DFT results

- a-ZrO₂/a-Al₂O₃ stack, O vacancy (charge +2; 1.1 Å into the amorphous Al2O3 from the interface; nearest its centre are O at 1.5 Å, Al at 1.7 Å and Al at 2.2 Å) in a stack: PBEsol on HSE06 geometries (remark: atoms' shifts narrowly missed their lab check; one small model of the interface) defect-induced initial-state ΔEB(O 1s) for one atom at a distance of 3.4 Å from the defect center 0.18 eV, initial-state Al 2p BE shift due to the defect for the atom with the lower of 2 distinct values 3.5 Å from its center 0.09 eV, initial-state Al 2p BE shift due to the defect for the atom with the higher of 2 distinct values 3.5 Å from its center 0.29 eV, defect-induced initial-state ΔEB(O 1s) for one atom at a distance of 3.5 Å from the defect center 0.29 eV, defect-induced initial-state ΔEB(O 1s) for one atom at a distance of 3.6 Å from the defect center 0.56 eV
- amorphous HfO2 on monolayer WSe2, O vacancy (charge 0; 4.2 Å into the amorphous HfO2 from the interface; nearest its centre are Hf at 1.9 Å, Hf at 1.9 Å and Hf at 2.0 Å) in a stack: PBEsol on HSE06+D3(BJ) geometries (remark: atoms' shifts narrowly missed their lab check; one small model of the interface) initial-state O 1s BE shift due to the defect for the atom with the lower of 2 distinct values 2.9 Å from its center -0.06 eV, initial-state O 1s BE shift due to the defect for the atom with the higher of 2 distinct values 2.9 Å from its center 0.02 eV, defect-induced initial-state ΔEB(O 1s) for one atom at a distance of 3.0 Å from the defect center 0.08 eV, defect-induced initial-state ΔEB(O 1s) for one atom at a distance of 3.1 Å from the defect center -0.03 eV, defect-induced initial-state ΔEB(O 1s) for one atom at a distance of 3.3 Å from the defect center -0.07 eV, defect-induced initial-state ΔEB(O 1s) for one atom at a distance of 3.5 Å from the defect center -0.03 eV
- a-HfO₂/a-InGaZn₄O₇ stack, O vacancy with added 2 H (charge +4; 1.0 Å into the amorphous InGaZn4O7 from the interface; nearest its centre are In at 2.1 Å, H at 2.1 Å and O at 2.3 Å) in a stack: PBEsol on HSE06 geometries (remark: atoms' shifts narrowly missed their lab check; one small model of the interface; includes a wider rearrangement of the stack; the passivant doesn't stay bonded at the defect) defect-induced initial-state ΔEB(O 1s) for one atom at a distance of 5.0 Å from the defect center 0.75 eV
- Si₄O₅N₂/Si(001) interface, N vacancy (charge +1; 1.6 Å into the amorphous Si4O5N2 from the interface; nearest its centre are Si at 1.5 Å, Si at 1.6 Å and N at 2.5 Å) in a stack: PBEsol on HSE06 geometries (remark: atoms' shifts narrowly missed their lab check; one small model of the interface) initial-state O 1s BE shift due to the defect for the atom with the lower of 2 distinct values 3.1 Å from its center 0.64 eV, initial-state O 1s BE shift due to the defect for the atom with the higher of 2 distinct values 3.1 Å from its center 0.78 eV, defect-induced initial-state ΔEB(Si 2p) for one atom at a distance of 3.5 Å from the defect center 0.51 eV, defect-induced initial-state ΔEB(Si 2p) for one atom at a distance of 3.6 Å from the defect center 0.14 eV
- a-Al₂O₃/a-InGa₃Zn₂O₈ stack, O vacancy with added 2 H (charge +2; 0.1 Å into the amorphous Al2O3 from the interface; nearest its centre are H at 0.6 Å, H at 1.4 Å and Al at 1.8 Å) in a stack: PBEsol on HSE06 geometries (remark: atoms' shifts narrowly missed their lab check; one small model of the interface; includes a wider rearrangement of the stack) defect-induced initial-state ΔEB(O 1s) for one atom at a distance of 4.1 Å from the defect center 0.52 eV
- HfSiO₄/Si(001) interface, Si dangling bond (backed by two Si and one O) (charge +1; 1.0 Å into the Si from the interface; nearest its centre are Si at 0.0 Å, O at 1.6 Å and Si at 2.3 Å) in a stack: PBEsol on HSE06 geometries (remark: atoms' shifts narrowly missed their lab check; one small model of the interface) defect-induced initial-state ΔEB(O 1s) for one atom at a distance of 4.1 Å from the defect center 0.33 eV, defect-induced initial-state ΔEB(O 1s) for one atom at a distance of 4.2 Å from the defect center 0.09 eV
- a-HfO₂/a-In₃GaZn₂O₈ stack, interstitial H (charge +1; 3.2 Å into the amorphous In3GaZn2O8 from the interface; nearest its centre are H at 0.0 Å, O at 1.0 Å and O at 1.6 Å) in a stack: PBEsol on HSE06 geometries (remark: atoms' shifts narrowly missed their lab check; one small model of the interface) defect-induced initial-state ΔEB(O 1s) for one atom at a distance of 3.4 Å from the defect center 0.12 eV, defect-induced initial-state ΔEB(O 1s) for one atom at a distance of 3.5 Å from the defect center 0.16 eV, defect-induced initial-state ΔEB(In 3d) for one atom at a distance of 3.5 Å from the defect center 0.22 eV, defect-induced initial-state ΔEB(O 1s) for one atom at a distance of 3.7 Å from the defect center 0.35 eV
- HfO₂/Si(001) interface, Si dangling bond (backed by two Si and one O) with P in place of the Si (charge 0; 0.4 Å into the Si from the interface; nearest its centre are P at 0.0 Å, O at 1.7 Å and Si at 2.3 Å) in a stack: PBEsol on HSE06 geometries (remark: atoms' shifts narrowly missed their lab check; one small model of the interface) defect-induced O 1s core-level binding energy shift (initial-state approximation, mean of 2 atoms at 4.1 Å from the defect centre) -0.02 eV
- SiO₂/4H-SiC(1-100), interstitial C (charge +2; 5.2 Å into the amorphous SiO2 from the interface; nearest its centre are C at 0.0 Å, O at 1.1 Å and Si at 2.0 Å) in a stack: PBEsol on HSE06 geometries (remark: atoms' shifts narrowly missed their lab check; one small model of the interface; atoms move off their sites) defect-induced initial-state ΔEB(O 1s) for one atom at a distance of 3.4 Å from the defect center 1.19 eV, initial-state Si 2p BE shift due to the defect for the atom with the lower of 2 distinct values 3.7 Å from its center 0.92 eV, initial-state Si 2p BE shift due to the defect for the atom with the higher of 2 distinct values 3.7 Å from its center 1.43 eV, initial-state O 1s BE shift due to the defect for the atom with the lower of 2 distinct values 3.8 Å from its center 0.66 eV, initial-state O 1s BE shift due to the defect for the atom with the higher of 2 distinct values 3.8 Å from its center 0.94 eV, mean defect-induced chemical shift of the oxygen 1s binding energy (initial state, 2 atoms, lower-valued of 2 environments at 3.9 Å from the defect centre) 0.74 eV
- Al₂O₃ (amorphous) on Ga₂O₃(-201) (β phase), O vacancy (charge 0; 3.1 Å into the β-Ga2O3 from the interface; nearest its centre are Ga at 1.5 Å, Ga at 2.0 Å and Ga at 2.1 Å) in a stack: PBEsol on HSE06 geometries (remark: atoms' shifts narrowly missed their lab check; one small model of the interface; the glass has partly ordered) initial-state O 1s BE shift due to the defect for the atom with the higher of 2 distinct values 2.9 Å from its center 0.25 eV, initial-state O 1s BE shift due to the defect for the atom with the lower of 2 distinct values 3.0 Å from its center -0.24 eV, defect-induced initial-state O 1s binding-energy shift averaged over 2 atoms 3.0 Å from the defect center (higher-valued of 2 site types at that distance) 0.10 eV, initial-state O 1s BE shift due to the defect for the atom with the lower of 2 distinct values 3.3 Å from its center -0.38 eV, defect-induced initial-state O 1s binding-energy shift averaged over 2 atoms 3.3 Å from the defect center (higher-valued of 2 site types at that distance) -0.04 eV, initial-state Ga 2p BE shift due to the defect for the atom with the lower of 2 distinct values 3.4 Å from its center 0.04 eV
- Al₂O₃-covered, cation-terminated In₀.₅Ga₀.₅As(001), O vacancy (charge +2; 1.7 Å into the amorphous Al2O3 from the interface; nearest its centre are O at 1.7 Å, Al at 1.8 Å and Al at 2.0 Å) in a stack: PBEsol on HSE06 geometries (remark: atoms' shifts narrowly missed their lab check; one small model of the interface; the alloy is an ordered stand-in) initial-state O 1s BE shift due to the defect for the atom with the lower of 2 distinct values 3.4 Å from its center 0.47 eV, initial-state O 1s BE shift due to the defect for the atom with the higher of 2 distinct values 3.4 Å from its center 0.64 eV, defect-induced initial-state ΔEB(Al 2p) for one atom at a distance of 3.6 Å from the defect center 0.72 eV, defect-induced initial-state ΔEB(O 1s) for one atom at a distance of 3.6 Å from the defect center 1.26 eV, defect-induced initial-state ΔEB(O 1s) for one atom at a distance of 3.7 Å from the defect center 1.09 eV
- a-Al₂O₃/a-InGaZn₄O₇ stack, interstitial O (charge 0; 0.3 Å into the amorphous Al2O3 from the interface; nearest its centre are O at 0.0 Å, O at 1.5 Å and Al at 1.8 Å) in a stack: PBEsol on HSE06 geometries (remark: atoms' shifts narrowly missed their lab check; one small model of the interface) initial-state O 1s BE shift due to the defect for the atom with the higher of 2 distinct values 3.1 Å from its center 0.05 eV, defect-induced initial-state ΔEB(In 3d) for one atom at a distance of 3.1 Å from the defect center 0.13 eV, defect-induced initial-state ΔEB(Al 2p) for one atom at a distance of 3.1 Å from the defect center -0.07 eV
- amorphous SiO2 on β-Ga2O3(-201), interstitial H (charge +1; 0.3 Å into the β-Ga2O3 from the interface; nearest its centre are H at 0.0 Å, O at 1.0 Å and Ga at 2.6 Å) in a stack: PBEsol on HSE06 geometries (remark: atoms' shifts narrowly missed their lab check; one small model of the interface; a lower structure may be missing) defect-induced initial-state ΔEB(O 1s) for one atom at a distance of 3.1 Å from the defect center 0.45 eV, initial-state O 1s BE shift due to the defect for the atom with the lower of 2 distinct values 3.2 Å from its center 0.39 eV, initial-state O 1s BE shift due to the defect for the atom with the higher of 2 distinct values 3.2 Å from its center 0.50 eV, defect-induced O 1s core-level binding energy shift (initial-state approximation, mean of 2 atoms at 3.4 Å from the defect centre) 0.69 eV, defect-induced initial-state ΔEB(Si 2p) for one atom at a distance of 3.4 Å from the defect center 0.38 eV, defect-induced initial-state ΔEB(O 1s) for one atom at a distance of 3.5 Å from the defect center 0.72 eV
- monoclinic ZrO₂(010) sandwiched between TiN(001) electrodes with an excess of 5.5 O atoms/nm², O vacancy (4.2 Å into the monoclinic ZrO2(010) from the electrode's outer plane; nearest its centre are O at 1.6 Å, Zr at 2.2 Å and Zr at 2.3 Å) in a stack: PBEsol on r2SCAN geometries (remark: atoms' shifts narrowly missed their lab check; one small model of the interface) defect-induced O 1s core-level binding energy shift (initial-state approximation, mean of 2 atoms at 3.6 Å from the defect centre) 0.10 eV, defect-induced O 1s core-level binding energy shift (initial-state approximation, mean of 2 atoms at 3.7 Å from the defect centre) 0.01 eV
- single-layer WS₂ with an amorphous HfO₂ overlayer, interstitial H (charge +1; 5.8 Å into the amorphous HfO2 from the interface; nearest its centre are H at 0.0 Å, O at 1.0 Å and O at 2.3 Å) in a stack: PBEsol on HSE06+D3(BJ) geometries (remark: atoms' shifts narrowly missed their lab check; one small model of the interface) defect-induced initial-state ΔEB(O 1s) for one atom at a distance of 1.0 Å from the defect center 1.50 eV, defect-induced O 1s core-level binding energy shift (initial-state approximation, mean of 3 atoms at 2.3 Å from the defect centre) 0.20 eV, defect-induced O 1s core-level binding energy shift (initial-state approximation, mean of 2 atoms at 2.7 Å from the defect centre) 0.15 eV, defect-induced Hf 4f XPS binding energy shift in the initial-state approximation for an atom located 2.7 Å from the center of the defect, ranked 3rd of the 3 types there in descending order of value 0.18 eV, change in Hf 4f binding energy on introducing the defect (initial-state model, single-atom value, 2nd highest among 3 kinds of site 2.7 Å from the defect centre) 0.27 eV, initial-state Hf 4f core-level shift (CLS) in binding energy due to the defect for a single atom at 2.7 Å from its centre (highest in value of 3 inequivalent sites there) 0.34 eV
- Hf0.5Zr0.5O2/SiO2 on Si(001), Si dangling bond (backed by two Si and one O) (charge -1; 0.1 Å into the Si from the Si/SiO2 interface at the channel's lower face; nearest its centre are Si at 0.0 Å, O at 1.7 Å and Si at 2.4 Å) in a stack: PBEsol on HSE06 geometries (remark: atoms' shifts narrowly missed their lab check; one small model of the interface) defect-induced initial-state ΔEB(O 1s) for one atom at a distance of 4.4 Å from the defect center -0.24 eV
- a-Al₂O₃/a-InGaZnO₄ stack, Ga vacancy with added 2 H (charge -1; 2.3 Å into the amorphous InGaZnO4 from the interface; nearest its centre are Zn at 1.1 Å, O at 2.0 Å and O at 2.0 Å) in a stack: PBEsol on HSE06 geometries (remark: atoms' shifts narrowly missed their lab check; one small model of the interface; includes a wider rearrangement of the stack; an unsure alignment; the passivant doesn't stay bonded at the defect) defect-induced initial-state ΔEB(O 1s) for one atom at a distance of 2.7 Å from the defect center 0.11 eV, defect-induced initial-state ΔEB(O 1s) for one atom at a distance of 3.0 Å from the defect center 0.20 eV, defect-induced initial-state ΔEB(Ga 2p) for one atom at a distance of 3.1 Å from the defect center 0.69 eV, defect-induced initial-state ΔEB(O 1s) for one atom at a distance of 3.2 Å from the defect center -0.76 eV, defect-induced initial-state ΔEB(O 1s) for one atom at a distance of 3.5 Å from the defect center -1.18 eV, defect-induced initial-state ΔEB(In 3d) for one atom at a distance of 3.6 Å from the defect center -0.22 eV
- TiN(111)/o-Hf₀.₅Zr₀.₅O₂/TiN(111) capacitor with 5.6 excess O atoms/nm², Y on Hf's site (2.9 Å into the orthorhombic Hf0.5Zr0.5O2 from the electrode's outer plane that the polarization points towards; nearest its centre are Y at 0.0 Å, O at 2.2 Å and O at 2.2 Å) in a stack: PBEsol on r2SCAN geometries (remark: atoms' shifts narrowly missed their lab check; one small model of the interface; the oxide has a head-to-head domain wall) defect-induced O 1s core-level binding energy shift (initial-state approximation, mean of 2 atoms at 2.2 Å from the defect centre) -0.30 eV, mean defect-induced chemical shift of the oxygen 1s binding energy (initial state, 2 atoms, lower-valued of 2 environments at 2.3 Å from the defect centre) -0.33 eV, initial-state O 1s BE shift due to the defect for the atom with the higher of 2 distinct values 2.3 Å from its center -0.23 eV, defect-induced initial-state ΔEB(O 1s) for one atom at a distance of 2.4 Å from the defect center -0.15 eV, defect-induced initial-state ΔEB(O 1s) for one atom at a distance of 2.7 Å from the defect center -0.02 eV, defect-induced initial-state ΔEB(Ti 2p) for one atom at a distance of 3.0 Å from the defect center -0.06 eV
- amorphous HfO2 on amorphous SiO2, interstitial H (charge +1; 0.9 Å into the amorphous SiO2 from the interface; nearest its centre are H at 0.0 Å, O at 1.0 Å and O at 1.7 Å) in a stack: PBEsol on HSE06 geometries (remark: atoms' shifts narrowly missed their lab check; one small model of the interface) defect-induced initial-state ΔEB(O 1s) for one atom at a distance of 1.0 Å from the defect center 2.14 eV, defect-induced initial-state ΔEB(O 1s) for one atom at a distance of 1.7 Å from the defect center 0.87 eV, defect-induced initial-state ΔEB(Si 2p) for one atom at a distance of 2.2 Å from the defect center 0.91 eV, defect-induced initial-state ΔEB(Si 2p) for one atom at a distance of 2.6 Å from the defect center 0.37 eV, defect-induced initial-state ΔEB(O 1s) for one atom at a distance of 2.8 Å from the defect center 0.26 eV, initial-state O 1s BE shift due to the defect for the atom with the lower of 2 distinct values 2.9 Å from its center 0.31 eV
- SiO2 on Si(110), Si dangling bond (backed by three Si, a centre of the Pb family) with added F (charge 0; 0.1 Å into the Si from the interface; nearest its centre are F at 0.8 Å, Si at 0.8 Å and Si at 2.6 Å) in a stack: PBEsol on HSE06 geometries (remark: atoms' shifts narrowly missed their lab check; one small model of the interface) defect-induced initial-state ΔEB(O 1s) for one atom at a distance of 3.9 Å from the defect center -0.02 eV, defect-induced initial-state ΔEB(Si 2p) for one atom at a distance of 4.0 Å from the defect center -0.04 eV, defect-induced Si 2p core-level binding energy shift (initial-state approximation, mean of 2 atoms at 4.4 Å from the defect centre) 0.02 eV
- orthorhombic Hf₀.₅Zr₀.₅O₂(100) slab supported on non-crystalline SiO₂, O vacancy (charge +2; 1.9 Å into the amorphous SiO2 from the interface; nearest its centre are O at 1.1 Å, Si at 1.7 Å and O at 2.3 Å) in a stack: PBEsol on HSE06 geometries (remark: atoms' shifts narrowly missed their lab check; one small model of the interface; the alloy is an ordered stand-in; includes a wider rearrangement of the stack; atoms move off their sites; the defect has rebonded away from its first site) defect-induced initial-state ΔEB(O 1s) for one atom at a distance of 3.3 Å from the defect center 0.15 eV, defect-induced initial-state ΔEB(Si 2p) for one atom at a distance of 3.3 Å from the defect center 0.40 eV, defect-induced initial-state ΔEB(O 1s) for one atom at a distance of 3.4 Å from the defect center 0.46 eV, initial-state O 1s BE shift due to the defect for the atom with the lower of 2 distinct values 3.7 Å from its center 0.65 eV, initial-state O 1s BE shift due to the defect for the atom with the higher of 2 distinct values 3.7 Å from its center 0.85 eV
- Al2O3 on Ga-terminated GaAs(001), Ga dangling bond (backed by two As and one O) with added Cl (charge 0; 0.2 Å into the GaAs from the interface; nearest its centre are Cl at 1.1 Å, Ga at 1.1 Å and O at 2.4 Å) in a stack: PBEsol on HSE06 geometries (remark: atoms' shifts narrowly missed their lab check; one small model of the interface) defect-induced initial-state ΔEB(O 1s) for one atom at a distance of 4.0 Å from the defect center -0.09 eV, defect-induced initial-state ΔEB(O 1s) for one atom at a distance of 4.1 Å from the defect center -0.12 eV, defect-induced initial-state ΔEB(Ga 2p) for one atom at a distance of 4.2 Å from the defect center 0.10 eV, defect-induced initial-state ΔEB(As 3d) for one atom at a distance of 4.2 Å from the defect center 0.00 eV, defect-induced initial-state ΔEB(Ga 2p) for one atom at a distance of 4.7 Å from the defect center 0.05 eV
- a-HfO₂/a-InGa₃Zn₂O₈ stack, Ga vacancy with added 3 H (charge 0; 2.5 Å into the amorphous InGa3Zn2O8 from the interface; nearest its centre are H at 1.0 Å, O at 1.2 Å and H at 1.4 Å) in a stack: PBEsol on HSE06 geometries (remark: atoms' shifts narrowly missed their lab check; one small model of the interface) defect-induced initial-state ΔEB(O 1s) for one atom at a distance of 4.3 Å from the defect center 0.01 eV, defect-induced initial-state ΔEB(Zn 2p) for one atom at a distance of 4.6 Å from the defect center 0.13 eV
- monoclinic HfO2(010) between TiN(001) electrodes with 7.5 more O per nm², interstitial O (0.3 Å into the electrode from the electrode's outer plane; nearest its centre are O at 0.0 Å, Ti at 2.0 Å and Ti at 2.1 Å) in a stack: PBEsol on r2SCAN geometries (remark: atoms' shifts narrowly missed their lab check; one small model of the interface; includes a wider rearrangement of the stack; atoms move off their sites) defect-induced initial-state ΔEB(O 1s) for one atom at a distance of 3.1 Å from the defect center -0.20 eV, defect-induced initial-state ΔEB(Ti 2p) for one atom at a distance of 3.2 Å from the defect center -0.46 eV, defect-induced initial-state ΔEB(N 1s) for one atom at a distance of 3.3 Å from the defect center -0.09 eV
- amorphous SiO₂ on an amorphous InGaZnO₄ substrate (structural model 2), O vacancy with added 2 F (charge 0; 1.8 Å into the amorphous SiO2 from the interface; nearest its centre are F at 1.0 Å, Si at 1.6 Å and F at 1.8 Å) in a stack: PBEsol on HSE06 geometries (remark: atoms' shifts narrowly missed their lab check; one small model of the interface) defect-induced initial-state ΔEB(O 1s) for one atom at a distance of 3.5 Å from the defect center -0.02 eV, defect-induced initial-state ΔEB(O 1s) for one atom at a distance of 3.6 Å from the defect center 0.04 eV, defect-induced O 1s XPS binding energy shift in the initial-state approximation for an atom located 3.8 Å from the center of the defect, ranked 3rd of the 3 types there in descending order of value -0.42 eV, change in O 1s binding energy on introducing the defect (initial-state model, single-atom value, 2nd highest among 3 kinds of site 3.8 Å from the defect centre) -0.03 eV, initial-state O 1s core-level shift (CLS) in binding energy due to the defect for a single atom at 3.8 Å from its centre (highest in value of 3 inequivalent sites there) 0.55 eV, defect-induced initial-state ΔEB(In 3d) for one atom at a distance of 4.4 Å from the defect center 0.28 eV
- amorphous Al2O3 on amorphous In3GaZn2O8, C on O's site with added H (charge +7; 0.6 Å into the amorphous In3GaZn2O8 from the interface; nearest its centre are O at 0.9 Å, H at 1.1 Å and C at 1.1 Å) in a stack: PBEsol on HSE06 geometries (remark: atoms' shifts narrowly missed their lab check; one small model of the interface; includes a wider rearrangement of the stack; an unsure alignment; atoms move off their sites) defect-induced initial-state ΔEB(O 1s) for one atom at a distance of 3.4 Å from the defect center 0.32 eV, defect-induced initial-state ΔEB(O 1s) for one atom at a distance of 3.5 Å from the defect center 0.11 eV, defect-induced initial-state ΔEB(O 1s) for one atom at a distance of 3.6 Å from the defect center 0.84 eV, defect-induced initial-state ΔEB(O 1s) for one atom at a distance of 4.1 Å from the defect center 1.25 eV, defect-induced initial-state ΔEB(Zn 2p) for one atom at a distance of 4.2 Å from the defect center 0.10 eV